[r2SCAN] Nb8W6O7 in P4/mmm: shear elastic modulus = 132 GPa, Young's modulus = 339 GPa
[r2SCAN] Mn3GeO8 in C2/m (remark: without scattering by spins): r2SCAN phonon thermal conductivity in the a direction at 300 K from Boltzmann transport theory = 34.57 W m-1 K-1, lattice contribution to the thermal conductivity along b at 300 K (Boltzmann transport, r2SCAN meta-GGA) = 53.30 W m-1 K-1, lattice thermal conductivity along [001] at 300 K obtained by solving the BTE with r2SCAN force constants = 35.12 W m-1 K-1, average lattice thermal conductivity κL at 300 K without isotope scattering (Boltzmann transport equation, r2SCAN) = 41.82 W m-1 K-1, max. principal κL (300 K, BTE, r2SCAN) = 53.30 W m-1 K-1
[Boltzmann equation in PET-MAD, on a structure that the potential relaxed and DFT didn't] CsKHfTaON3 in Pbca, temperature: 300: relative weight of the Wigner coherence term in κ_lat at 300 K (BTE with an ML interatomic potential) = 41.55 %, four-phonon scattering fraction for heat-carrying phonons at 300 K (BTE, MLIP) = 20.1 %, phonon mean free path at 50% cumulative lattice thermal conductivity at 300 K (BTE, machine-learning potential) = 5.6 nm, aa component of the lattice thermal conductivity tensor at 300 K (phonon Boltzmann equation, ML interatomic potential) = 1.25 W m-1 K-1, κ_lat along the b axis at 300 K from the phonon Boltzmann equation with a machine-learned potential = 1.14 W m-1 K-1, lattice contribution to the c-axis thermal conductivity at 300 K from Boltzmann transport theory with a machine learning potential (MLP) = 1.18 W m-1 K-1
[G0W0 from r2SCAN] SnBiSb2 in R-3m: excited-electron lifetime at 2 eV from one-shot GW = 12.1 fs, single-shot GW inelastic MFP of excited electrons at 2 eV = 17.3 nm, single-shot GW inelastic MFP of excited electrons at 5 eV = 2.9 nm, τh at 2 eV (G₀W₀) = 8.3 fs, hole IMFP at 2 eV (G0W0) = 9.3 nm
[r2SCAN+rVV10] Dy2ScAlO6 in P21/c: shear elastic modulus = 108 GPa, Young's modulus = 275 GPa
[r2SCAN] KNa3Ta2W2O12 in R-3m: magnetic moment = 0.0 μB per atom
[G0W0 from r2SCAN] GaGe in Cmcm: excited-electron lifetime at 2 eV from one-shot GW = 13.4 fs, single-shot GW inelastic MFP of excited electrons at 2 eV = 15.1 nm, single-shot GW inelastic MFP of excited electrons at 5 eV = 2.8 nm, τh at 2 eV (G₀W₀) = 8.0 fs, hole IMFP at 2 eV (G0W0) = 7.6 nm
[r2SCAN] NaMg3NbAs4 in P-43m: E_form = -0.6 eV/atom